| compound | case | theory | remark | total cross section for ionization by electron impact at 200 eV [Å²] | total cross section for ionization by electron impact at 500 eV [Å²] | total cross section for ionization by electron impact at 1000 eV [Å²] |
|---|---|---|---|---|---|---|
| gaseous BF3(OMe2) | name: (dimethyl ether)trifluoroboron | binary-encounter-Bethe (BEB) theory on Hartree-Fock orbitals with an ωB97M-V threshold | not checked against measurements | 9.42 | 6.05 | 3.81 |
| gaseous CF3CHFCHF2 | name: 1,1,1,2,3,3-hexafluoropropane | binary-encounter-Bethe (BEB) theory on Hartree-Fock orbitals with an ωB97M-V threshold | not checked against measurements; its ionization threshold is unsure | 9.52 | 6.42 | 4.12 |
| gaseous SO2Cl2 | name: sulfuryl chloride | binary-encounter-Bethe (BEB) theory on Hartree-Fock orbitals with an ωB97M-V threshold | not checked against measurements | 8.43 | 5.11 | 3.13 |
| gaseous PdF3 | name: palladium trifluoride | binary-encounter-Bethe (BEB) theory on Hartree-Fock orbitals with an ωB97M-V threshold | not checked against measurements; its ionization threshold is unsure; Hartree-Fock's electronic state may differ from DFT's | 6.35 | 4.30 | 2.77 |
| gaseous InF3 | name: indium trifluoride | binary-encounter-Bethe (BEB) theory on Hartree-Fock orbitals with an ωB97M-V threshold | not checked against measurements | 6.06 | 4.16 | 2.70 |
| gaseous CN | name: cyano radical | binary-encounter-Bethe (BEB) theory on Hartree-Fock orbitals with an ωB97M-V threshold | not checked against measurements | 2.48 | 1.51 | 0.929 |
| gaseous HfHF3 | name: trifluorohydridohafnium | binary-encounter-Bethe (BEB) theory on Hartree-Fock orbitals with an ωB97M-V threshold | not checked against measurements; Hartree-Fock's electronic state may differ from DFT's | 5.85 | 3.85 | 2.45 |
| gaseous SiH3(CF3) | name: (trifluoromethyl)silane | binary-encounter-Bethe (BEB) theory on Hartree-Fock orbitals with an ωB97M-V threshold | not checked against measurements | 6.86 | 4.36 | 2.74 |
| gaseous NiF3 | name: nickel trifluoride | binary-encounter-Bethe (BEB) theory on Hartree-Fock orbitals with an ωB97M-V threshold | not checked against measurements; its ionization threshold is unsure; Hartree-Fock's electronic state may differ from DFT's | 5.12 | 3.60 | 2.37 |
| gaseous GaHF2 | name: difluorohydridogallium | binary-encounter-Bethe (BEB) theory on Hartree-Fock orbitals with an ωB97M-V threshold | not checked against measurements | 4.51 | 3.12 | 2.05 |
| gaseous GaF3(C2H4) | name: (ethylene)trifluorogallium | binary-encounter-Bethe (BEB) theory on Hartree-Fock orbitals with an ωB97M-V threshold | not checked against measurements | 8.61 | 5.70 | 3.67 |
| gaseous AgF2 | name: silver difluoride | binary-encounter-Bethe (BEB) theory on Hartree-Fock orbitals with an ωB97M-V threshold | not checked against measurements; Hartree-Fock's electronic state may differ from DFT's | 5.84 | 3.91 | 2.51 |
| gaseous TeO3 | name: tellurium trioxide | binary-encounter-Bethe (BEB) theory on Hartree-Fock orbitals with an ωB97M-V threshold | not checked against measurements | 6.29 | 3.91 | 2.42 |
| gaseous NbF3Cl2 | name: dichlorotrifluoroniobium | binary-encounter-Bethe (BEB) theory on Hartree-Fock orbitals with an ωB97M-V threshold | not checked against measurements; Hartree-Fock's electronic state may differ from DFT's | 9.84 | 6.18 | 3.86 |
| gaseous GeHF2Cl | name: chlorodifluorogermane | binary-encounter-Bethe (BEB) theory on Hartree-Fock orbitals with an ωB97M-V threshold | not checked against measurements | 6.27 | 3.89 | 2.41 |
| gaseous CF3CHFCF3 | name: 1,1,1,2,3,3,3-heptafluoropropane | binary-encounter-Bethe (BEB) theory on Hartree-Fock orbitals with an ωB97M-V threshold | not checked against measurements; its ionization threshold is unsure | 9.98 | 6.80 | 4.39 |